{"formula": "otherwise H-covered Si(001) with a (2×1) reconstruction", "case": "reaction Si3H8(g) → SiH(SiH3)2* + H* (dissociative adsorption) at the two atoms of one dimer (bare Si and bare Si), surface cell area 2.36 nm²", "xc": "transition-state theory on HSE06-D3(BJ)//r2SCAN+rVV10 with a ωB97M-V cluster correction", "remark": "r2SCAN+rVV10 missed its lab check on barriers", "log10 of the rate constant in s⁻¹ from the adsorbed state at 800 °C": 11.3, "log10 of the rate constant in s⁻¹ from the adsorbed state at 1000 °C": 11.6}
{"formula": "otherwise H-covered Si(001)-2×1", "case": "reaction CH3* + H* → CH4(g) (recombinative desorption) at the two atoms of one dimer (Si-CH3 and Ge-H), 2.36 nm² cell", "xc": "transition-state theory on RPBE//r2SCAN+rVV10", "remark": "r2SCAN+rVV10 missed its lab check on barriers; a higher saddle may lie on the way; other bonds change too; the surface rearranged as it relaxed", "log10 k (k in s⁻¹) at 400 °C": -4.0, "log10 k (k in s⁻¹) at 600 °C": 0.0, "log10 k (k in s⁻¹) at 800 °C": 2.5, "log10 k (k in s⁻¹) at 1000 °C": 4.3}
{"formula": "α-cristobalite SiO2(101) surface with a single-silanol density of 4.9 nm⁻²", "case": "reaction O-H* + Y(MeCp)3 → O-Y(MeCp)2* + MeCpH (first ligand exchange), surface cell area 1.63 nm²", "xc": "transition-state theory on r2SCAN+rVV10", "remark": "this method missed its lab check on barriers", "log10 of the rate constant in s⁻¹ from the adsorbed state at 100 °C": 6.8, "log10 of the rate constant in s⁻¹ from the adsorbed state at 200 °C": 8.0, "log10 of the rate constant in s⁻¹ from the adsorbed state at 300 °C": 8.8, "log10 of the rate constant in s⁻¹ from the adsorbed state at 400 °C": 9.4}
{"formula": "otherwise clean Si(001)-2×1, with one Sn atom in the nearest like top site that isn't bonded to the site", "case": "reaction Cl* + H* → HCl(g) (recombinative desorption) at neighbouring atoms of two dimers in one row (Si-Cl and Si-H), 2.36 nm² cell", "xc": "transition-state theory on r2SCAN+rVV10", "remark": "this method missed its lab check on barriers; a state with two lone dangling bonds may have a lower, spin-polarized form; the products lie above the transition state; the saddle may be that of another motion", "log10 k (k in s⁻¹) at 400 °C": -3.7, "log10 k (k in s⁻¹) at 600 °C": 0.5, "log10 k (k in s⁻¹) at 800 °C": 3.2, "log10 k (k in s⁻¹) at 1000 °C": 5.0}
{"formula": "otherwise H-covered germanium(001)-2×1, strained by −1.5% in-plane", "case": "reaction Cl* + H* → HCl(g) (recombinative desorption) at the two atoms of one dimer (Ge-Cl and Ge-H), surface cell area 2.48 nm²", "xc": "transition-state theory on RPBE//r2SCAN+rVV10", "remark": "r2SCAN+rVV10 missed its lab check on barriers; the products lie above the transition state", "log10 k (k in s⁻¹) at 300 °C": 0.3, "log10 k (k in s⁻¹) at 400 °C": 2.2, "log10 k (k in s⁻¹) at 500 °C": 3.7}
{"formula": "AlN(10-10) surface terminated by one NH2 per top-layer Al and one H per top-layer N", "case": "reaction N-AlMeCl* + NH3 → N-AlCl(NH2)* + CH4 (co-reactant's ligand exchange; following N-H* + AlMe2Cl → N-AlMeCl* + CH4; the grafted Al is bonded to one N and one NH2 of the surface), surface cell area 0.93 nm²", "xc": "transition-state theory on r2SCAN+rVV10", "remark": "this method missed its lab check on barriers", "log10 of the rate constant in s⁻¹ from the adsorbed state at 300 °C": 0.1, "log10 of the rate constant in s⁻¹ from the adsorbed state at 400 °C": 2.0}
{"formula": "β-Si3N4(0001) surface with 6.0 NH2 groups and 6.0 NH groups per nm²", "case": "etch step (*N)2(*NH)Si(OCH3) + HF(g) + H2O(g) → (*N)2SiF(OCH3)···*NH2 + H2O(g) (HF adding across the Si-N back bond (to *NH), with H2O as the proton's relay), 1.50 nm² supercell", "xc": "transition-state theory on HSE06-D3(BJ)//r2SCAN+rVV10 with a ωB97M-V cluster correction", "remark": "r2SCAN+rVV10 missed its lab check on barriers; the products lie above the transition state", "log10 of the rate constant in s⁻¹ for reaction from the adsorbed state at 25 °C": -7.5, "log10 of the rate constant in s⁻¹ for reaction from the adsorbed state at 250 °C": 0.8, "log10 of the rate constant in s⁻¹ for reaction from the adsorbed state at 600 °C": 5.3}
{"formula": "otherwise H-covered 4H-SiC(000-1) with bilayer steps", "case": "reaction SiHCl3(g) → SiHCl2* + Cl* (dissociative adsorption) at two neighbouring atoms of a step's edge (bare Si and bare Si), 2.62 nm² cell", "xc": "transition-state theory on HSE06-D3(BJ)//r2SCAN+rVV10", "remark": "r2SCAN+rVV10 missed its lab check on barriers; a lower path may exist; a spin crossing wasn't calculated; its electronic state is in doubt", "log10 of the rate constant in s⁻¹ from the adsorbed state at 1100 °C": 11.5, "log10 of the rate constant in s⁻¹ from the adsorbed state at 1350 °C": 11.7, "log10 of the rate constant in s⁻¹ from the adsorbed state at 1600 °C": 11.8}
{"formula": "non-crystalline HfOF2", "case": "ligand transfer F* + Hhfac → hfac* + HF, which hands hfac to a top Hf atom (originally bonded to 6 F), surface unit cell of 1.39 nm²", "xc": "transition-state theory on HSE06-D3(BJ)//r2SCAN+rVV10", "remark": "r2SCAN+rVV10 missed its lab check on barriers; a higher saddle may lie on the way; one site of one small amorphous model; the barrier may be largely the molecule's release from another site; the products lie above the transition state", "log10 of the rate constant (s⁻¹) from the adsorbed state at 150 °C": -4.1, "log10 of the rate constant (s⁻¹) from the adsorbed state at 250 °C": -1.0, "log10 of the rate constant (s⁻¹) from the adsorbed state at 350 °C": 1.2}
{"formula": "clean amorphous InGaZnO4 surface", "case": "reaction MoO2Cl2 → MoO2Cl* + Cl* (dissociative adsorption), 1.16 nm² surface cell", "xc": "transition-state theory on r2SCAN+rVV10", "remark": "this method missed its lab check on barriers; one patch of a glass that a learned potential made", "log10 of the rate constant (s⁻¹) for reaction from the adsorbed state at 100 °C": 2.8, "log10 of the rate constant (s⁻¹) for reaction from the adsorbed state at 200 °C": 5.0, "log10 of the rate constant (s⁻¹) for reaction from the adsorbed state at 300 °C": 6.4, "log10 of the rate constant (s⁻¹) for reaction from the adsorbed state at 400 °C": 7.4}
{"formula": "bare amorphous HfO2", "case": "ligand transfer O* + NbF5 → O-NbF4* + F*, which hands F to a top Hf atom (originally bonded to 5 O), 1.19 nm² cell", "xc": "transition-state theory on HSE06-D3(BJ)//r2SCAN+rVV10", "remark": "not checked against measurements; a higher saddle may lie on the way; a ligand has nearly transferred in the adsorbed state; one patch of a glass that a learned potential made", "log10 of the rate constant (s⁻¹) from the adsorbed state at 150 °C": 8.8, "log10 of the rate constant (s⁻¹) from the adsorbed state at 250 °C": 9.6, "log10 of the rate constant (s⁻¹) from the adsorbed state at 350 °C": 10.1}
{"formula": "Mo(110) whose terrace holds 3.6 F atoms per nm²", "case": "etch step *MoF2 + *F → MoF3(g) (the Mo is an adatom, and takes F from the terrace), surface unit cell of 1.12 nm²", "xc": "transition-state theory on rev-vdW-DF2//r2SCAN+rVV10", "remark": "not checked against measurements; the products lie above the transition state", "log10 k for crossing the barrier at 25 °C (k in s⁻¹)": -0.9, "log10 k for crossing the barrier at 250 °C (k in s⁻¹)": 5.1, "log10 k for crossing the barrier at 600 °C (k in s⁻¹)": 8.2}
{"formula": "otherwise H-covered Si(001)-2×1", "case": "reaction Ge2H6(g) → GeH3* + GeH3* (dissociative adsorption; GeH3 goes to the Si atom and GeH3 to the As atom) at the two atoms of one dimer (bare Si and bare As), 2.36 nm² cell", "xc": "transition-state theory on HSE06-D3(BJ)//r2SCAN+rVV10", "remark": "r2SCAN+rVV10 missed its lab check on barriers", "log10 of the rate constant in s⁻¹ from the adsorbed state at 800 °C": 9.5, "log10 of the rate constant in s⁻¹ from the adsorbed state at 1000 °C": 10.0}
{"formula": "otherwise clean silicon(001)-2×1 with one gallium atom in the nearest like top site not bonded to the site", "case": "reaction Cl* + H* → HCl(g) (recombinative desorption) at neighbouring atoms of two dimers in one row (Si-Cl and Si-H), surface cell area 2.36 nm²", "xc": "transition-state theory on rev-vdW-DF2//r2SCAN+rVV10", "remark": "r2SCAN+rVV10 missed its lab check on barriers; the products lie above the transition state; the saddle may be that of another motion", "log10 k (k in s⁻¹) at 400 °C": -1.0, "log10 k (k in s⁻¹) at 600 °C": 2.7, "log10 k (k in s⁻¹) at 800 °C": 5.0, "log10 k (k in s⁻¹) at 1000 °C": 6.5}
{"formula": "hydroxylated β-Ga2O3(010) with 5.8 terminal and 5.8 bridging OH/nm²", "case": "reaction O-H* + HfCl4 → O-HfCl3* + HCl (first ligand exchange), surface cell area 1.37 nm²", "xc": "transition-state theory on HSE06-D3(BJ)//r2SCAN+rVV10", "remark": "r2SCAN+rVV10 missed its lab check on barriers; a higher saddle may lie on the way; the products lie above the transition state", "log10 of the rate constant in s⁻¹ from the adsorbed state at 100 °C": -8.1, "log10 of the rate constant in s⁻¹ from the adsorbed state at 200 °C": -3.5, "log10 of the rate constant in s⁻¹ from the adsorbed state at 300 °C": -0.6, "log10 of the rate constant in s⁻¹ from the adsorbed state at 400 °C": 1.5}
{"formula": "clean InAs(110)", "case": "reaction Sn (adatom) + In (top layer) → Sn (top layer) + In (adatom) (an adatom's exchange into the top layer), 1.57 nm² cell", "xc": "transition-state theory on rev-vdW-DF2//r2SCAN+rVV10", "remark": "not checked against measurements", "log10 k (k in s⁻¹) at 400 °C": 5.8, "log10 k (k in s⁻¹) at 550 °C": 7.0, "log10 k (k in s⁻¹) at 700 °C": 7.8}
{"formula": "hydroxyl-terminated α-Al2O3(0001), 15.3 bridging OH per nm²", "case": "reaction O-H* + InMe3 → O-InMe2* + CH4 (first ligand exchange), surface cell area 1.37 nm²", "xc": "transition-state theory on HSE06-D3(BJ)//r2SCAN+rVV10", "remark": "r2SCAN+rVV10 missed its lab check on barriers", "log10 of the rate constant in s⁻¹ from the adsorbed state at 400 °C": 5.5}
{"formula": "Si0.25Ge0.75(001)-(2×1) with H background coverage around the reaction site", "case": "reaction Cl* + H* → HCl(g) (recombinative desorption) at the two atoms of one dimer (Si-Cl and Si-H), surface cell area 2.51 nm²", "xc": "transition-state theory on RPBE//r2SCAN+rVV10", "remark": "r2SCAN+rVV10 missed its lab check on barriers; one random arrangement of the alloy; the products lie above the transition state", "log10 k (k in s⁻¹) at 300 °C": -6.9, "log10 k (k in s⁻¹) at 400 °C": -3.8, "log10 k (k in s⁻¹) at 500 °C": -1.5}
{"formula": "amorphous Ta2O5 with 4.7 OH per nm²", "case": "reaction O-H* + HfCl4 → O-HfCl3* + HCl (first ligand exchange), 1.27 nm² cell", "xc": "transition-state theory on r2SCAN+rVV10", "remark": "this method missed its lab check on barriers; one patch of a glass that a learned potential made", "log10 of the rate constant (s⁻¹) for reaction from the adsorbed state at 100 °C": 4.0, "log10 of the rate constant (s⁻¹) for reaction from the adsorbed state at 200 °C": 6.1, "log10 of the rate constant (s⁻¹) for reaction from the adsorbed state at 300 °C": 7.4, "log10 of the rate constant (s⁻¹) for reaction from the adsorbed state at 400 °C": 8.4}